DFT results

r2SCAN+U predicts that AgCrF4 (silver chromium fluoride) (P21/c, #14) has a shear modulus μ of 27.2 GPa, an E of 71.2 GPa, a negative ratio of transverse to axial strain of 0.31, a mass per unit volume of 5.08 g/cm^3, a modulus of hydrostatic compression of 53.6 GPa and a universal anisotropy index A^U of 2.5.
r2SCAN+U gives MnWO3 (manganese tungsten oxide) (R-3, #148) an electron effective mass in the ab plane of 1.2 mₑ and an electron effective mass along c of 1.6 mₑ.